* Hf4AgCu (C2/m), uniaxial strain ε = -2% along [001]: MACE-MPA-0 (machine-learned potential) total energy per atom referenced to zero strain 3.314 meV atom⁻¹, longitudinal stress in uniaxial tension (+) or compression (−) -2.682 GPa
* TaVO5 (Cm), uniaxial strain ε = +3% along [100]: PET-OMAD-S (machine-learned potential) total energy per atom referenced to zero strain 6.464 meV atom⁻¹, longitudinal stress in uniaxial tension (+) or compression (−) 5.527 GPa
* WNb6 (Fmmm), uniaxial strain ε = +2.4% along [100]: MACE-MPA-0 (machine-learned potential) total energy per atom referenced to zero strain 6.690 meV atom⁻¹, longitudinal stress in uniaxial tension (+) or compression (−) 4.959 GPa
* HfZrSn2Se8, sheet, +2.4% uniaxial strain along a shortest lattice vector: GGA-PBEsol total energy per atom referenced to zero strain 4.195 meV atom⁻¹, 2D uniaxial stress σ (positive in tension) 1.196 N/m
* β-lead fluoride, biaxially strained by -1.2% in the (001) plane: GGA-PBEsol total energy per atom referenced to zero strain 2.063 meV atom⁻¹, average in-plane stress (tensile positive) -1.403 GPa
* TaInPCl, ultrathin sheet, biaxial strain ε∥ = +3%: rSCAN total energy per atom referenced to zero strain 19.00 meV atom⁻¹, mean normal membrane stress (tension positive) 4.039 N/m
* w-boron nitride, biaxially strained by -0.8% in the (10-10) plane: r²SCAN+D3(BJ)-ATM total energy per atom referenced to zero strain 2.558 meV atom⁻¹, average in-plane stress (tensile positive) -8.867 GPa
* LiCoF4 (P21/c), +1% uniaxial strain along [100]: MACE-MPA-0 (machine-learned potential) (remark: not the ground state) total energy per atom referenced to zero strain 0.186 meV atom⁻¹, longitudinal stress in uniaxial tension (+) or compression (−) 0.498 GPa
* Mo4S3Se3Te2 (Pm), biaxially strained by -2% in the (001) plane: PBE+D3(BJ) total energy per atom referenced to zero strain 11.61 meV atom⁻¹, average in-plane stress (tensile positive) -4.705 GPa
* Ba3Ti2ZrO9 (Cmmm), biaxially strained by -1.6% in the (001) plane: r²SCAN total energy per atom referenced to zero strain 8.394 meV atom⁻¹, average in-plane stress (tensile positive) -6.170 GPa
* polar orthorhombic zirconia, uniaxial strain ε = +2.4% along [001]: PET-OMAD-S (machine-learned potential) total energy per atom referenced to zero strain 6.395 meV atom⁻¹, longitudinal stress in uniaxial tension (+) or compression (−) 7.663 GPa
* indium monosulfide (InS) (P-6m2), biaxially strained by +1.5% in the (0001) plane: PET-MAD-S 1.6+D3(BJ) (machine-learned potential) total energy per atom referenced to zero strain 3.869 meV atom⁻¹, average in-plane stress (tensile positive) 1.472 GPa
* InGaS3 (C2/m), biaxially strained by -2% in the (100) plane: GGA-PBE total energy per atom referenced to zero strain 3.166 meV atom⁻¹, average in-plane stress (tensile positive) -1.121 GPa
* TaNbP2 (Imm2), uniaxial strain ε = +0.5% along [010]: GGA-PBE total energy per atom referenced to zero strain 0.312 meV atom⁻¹, longitudinal stress in uniaxial tension (+) or compression (−) 1.273 GPa
* GeSi4C5 (I-4m2), +2.4% biaxial strain in (001), no Poisson relaxation: GFN1-xTB (tight binding) total energy per atom referenced to zero strain 17.77 meV atom⁻¹, average in-plane stress (tensile positive) 9.876 GPa
* BiSbSeTe2 (R3m), uniaxial strain ε = -1.2% along [0001]: PET-MAD-S 1.6+D3(BJ) (machine-learned potential) total energy per atom referenced to zero strain 0.571 meV atom⁻¹, longitudinal stress in uniaxial tension (+) or compression (−) -0.466 GPa
* GaAl6N7 (R3m), biaxially strained by -1.5% in the (0001) plane: PET-OMAD-S+D3(BJ) (machine-learned potential) total energy per atom referenced to zero strain 7.201 meV atom⁻¹, average in-plane stress (tensile positive) -7.494 GPa
* ZnMnTe2 (Pmmm), biaxially strained by +2.25% in the (010) plane: SevenNet-l3i5 (machine-learned potential) total energy per atom referenced to zero strain 6.327 meV atom⁻¹, average in-plane stress (tensile positive) 1.864 GPa
* CdAgPO4 (Cmcm), -1.5% biaxial strain in the (001) plane, other dimensions held: PET-OMAD-S (machine-learned potential) total energy per atom referenced to zero strain 4.460 meV atom⁻¹, average in-plane stress (tensile positive) -3.980 GPa
* NbMoS3Se, sheet, -0.5% biaxial strain in its plane: SevenNet-l3i5 (machine-learned potential) total energy per atom referenced to zero strain 0.625 meV atom⁻¹, mean normal membrane stress (tension positive) -0.630 N/m
* BaHf2O5 (C2/m), uniaxial strain ε = +0.75% along [010]: GGA-PBEsol total energy per atom referenced to zero strain 0.599 meV atom⁻¹, longitudinal stress in uniaxial tension (+) or compression (−) 1.827 GPa
* MnP-type nickel monosilicide (Pnma), biaxially strained by +1.2% in the (001) plane: SevenNet-l3i5 (machine-learned potential) total energy per atom referenced to zero strain 2.190 meV atom⁻¹, average in-plane stress (tensile positive) 2.347 GPa
* B2 ruthenium aluminide, biaxially strained by -2.4% in the (001) plane: MACE-MPA-0 (machine-learned potential) total energy per atom referenced to zero strain 20.16 meV atom⁻¹, average in-plane stress (tensile positive) -9.904 GPa
* Pb2CdSeTe2 (I4mm), biaxially strained by +1% in the (001) plane: GGA-PBE total energy per atom referenced to zero strain 1.732 meV atom⁻¹, average in-plane stress (tensile positive) 0.930 GPa
* MgZnO2 (P-4m2), +1.2% biaxial strain in the (001) plane: rigid-ion Morse (force field) total energy per atom referenced to zero strain 0.657 meV atom⁻¹, average in-plane stress (tensile positive) 0.715 GPa
* TaWCo6 (P-6m2), biaxially strained by -1% in the (10-10) plane: MACE-MPA-0 (machine-learned potential) total energy per atom referenced to zero strain 3.397 meV atom⁻¹, average in-plane stress (tensile positive) -4.640 GPa
* Ba3B6Ge2O16 (P-1), biaxially strained by -1% in the (001) plane: PET-OMAD-S (machine-learned potential) total energy per atom referenced to zero strain 1.231 meV atom⁻¹, average in-plane stress (tensile positive) -1.721 GPa
* Si7C (P3m1), +1.6% uniaxial strain along [11-20]: r²SCAN (remark: doubtful: it includes the strain energy of another functional's geometry) total energy per atom referenced to zero strain 3.397 meV atom⁻¹
* tin monoxide (SnO), ultrathin sheet, biaxial strain ε∥ = +1.2%: MACE-MPA-0 (machine-learned potential) total energy per atom referenced to zero strain 1.691 meV atom⁻¹, mean normal membrane stress (tension positive) 0.601 N/m
* HfZr2N3 (P-3m1), biaxially strained by -3% in the (0001) plane: SevenNet-l3i5 (machine-learned potential) total energy per atom referenced to zero strain 29.16 meV atom⁻¹, average in-plane stress (tensile positive) -13.37 GPa
* copper(I) sulfide (Cu2S) (Pn-3m), +3% biaxial strain in (001), no Poisson relaxation: MACE-MPA-0 (machine-learned potential) total energy per atom referenced to zero strain 14.09 meV atom⁻¹, average in-plane stress (tensile positive) 3.470 GPa
* RuPd2Co3Si3 (Amm2), sheared by +2.25% between the [001] and [100] axes: PET-OMat-S (machine-learned potential) total energy per atom referenced to zero strain 1.887 meV atom⁻¹, shear stress 2.121 GPa